Compound	Symmetry	System	Theory	Remark	E_surf [J/m²]
Sr2HfTiO6(100) surface	I4/m, tetragonal	11.2 Å slab	PBEsol	-	1.18
Zr3Al	P63/mmc	(0001) surface, 10.0 Å film	EAM (force field)	-	1.21
YNiSi3(100) surface	Cmmm, orthorhombic	7.8 Å slab	PBE	doubtful: it includes the strain energy of another functional's geometry	1.47
Na2CdSnTe4(100) surface	I-42m, tetragonal	12.3 Å slab	PET-OMAD-S (machine-learned potential)	-	0.16
TiNbSi4(010) surface	P21/m, monoclinic	3.6 Å slab	PBE	doubtful: it includes the strain energy of another functional's geometry	1.66
antifluorite Li2S(110) surface	-	8.1 Å slab	PBE	-	0.50
monoclinic CuF2(010) surface	-	4.6 Å slab	r2SCAN+D3(BJ)	doubtful: it includes the strain energy of another functional's geometry	0.76
TiTaSi4(010) surface	Amm2, orthorhombic	7.1 Å slab	r2SCAN+SOC	doubtful: it includes the strain energy of another functional's geometry	1.86